DFT results

Formula & Space group & Functional & Result \\
\hline
LiOsCl6 & C2/m & r2SCAN+rVV10 & 5d orbital population per Os atom (occupied states) 5.8; centre of gravity of the occupied Os 5d states with respect to the top of the valence band -3.86 eV; 3p orbital population per Cl atom (occupied states) 5.3; centre of gravity of the occupied Cl 3p states with respect to the top of the valence band -2.30 eV \\
MnCo & R-3m & r²SCAN & product of resistivity and electron mean free path along the least favourable axis 42.9 ×10⁻¹⁶ Ω m² \\